Computed values

rVV10 gives Sb substituting for Bi (3-fold site) in BiAt (C2/m) (1 in 12) a ΔE<sub>sub</sub> of 0.02 eV. r²SCAN gives the (100) surface plane of HfO<sub>2</sub> (hafnium oxide) (No. 31) (film 6.8 angstroms in thickness) an E<sub>surf</sub> of 1.78 J/m^2. HISS gives a (10-10)-oriented film of Ca<sub>2</sub>MgRh<sub>3</sub> (ca. 10 Å thick, in the ordered crystal's own setting, outermost Ca sites occupied by Sr) a calculated electronic band gap of 0.00 eV. HSE gives neutral Cu<sub>Pd</sub> (next to 3 Cu, 5 In and 3 Ni) in PdNiCuIn<sub>2</sub> (No. 156) (30-atom supercell, referenced to the pure elements) (remark: doubtful: it includes the strain energy of another functional's geometry) a defect formation enthalpy ΔH<sub>f</sub> of 1.02 eV. HSE gives Sr<sub>3</sub>Ca<sub>3</sub>SnS<sub>8</sub> (No. 166) a calculated max. energy gap near E<sub>F</sub> of 2.175 eV and a calculated gap between the highest occupied and lowest unoccupied levels of 2.175 eV. HSE gives RbAlS<sub>2</sub> (No. 15) a lattice parameter a of 7.588 angstrom, a b of 11.75 angstrom, a c-axis lattice parameter of 5.755 angstrom, a density of 2.507 g/cm^3, an average nearest-neighbor distance of 2.571 angstrom and a ∠(a, c) of the conventional cell of 114.2 °. r²SCAN predicts that neutral Pt<sub>Mg</sub> in Mg<sub>2</sub>Pt<sub>3</sub>Ga<sub>2</sub> (No. 166) (supercell size: 28 atoms) has a DOS near E<sub>F</sub> (about ±0.4 eV) of 0.296 states/eV per atom. GGA-PBEsol predicts that YSi (yttrium monosilicide) (No. 63) has a formation enthalpy of -0.90 eV/atom. HSE06+D3(BJ) predicts that SbTeI (C2/m) has a calculated max. energy gap near E<sub>F</sub> of 1.205 eV and a calculated gap between the highest occupied and lowest unoccupied levels of 1.205 eV. Experiment gives SbTeI (phase not stated) an optical gap of 1.28 eV (in the basal plane, E perpendicular to c). GGA-PBEsol gives neutral Mg<sub>Ca</sub> in Ca<sub>4</sub>Mg (No. 87) (supercell of 25 atoms, under calcium-rich conditions) a defect formation enthalpy ΔH<sub>f</sub> of 0.20 eV. GGA-PBEsol gives Sc<sub>6</sub>AsP<sub>2</sub>Sb<sub>2</sub>Bi (No. 12) a formation enthalpy of -1.17 eV/atom. HSE gives neutral V<sub>Ir</sub> in IrNiCu<sub>2</sub>Al<sub>4</sub> (No. 35) (supercell size: 32 atoms) a DOS near E<sub>F</sub> (about ±0.4 eV) of 0.240 states/eV per atom.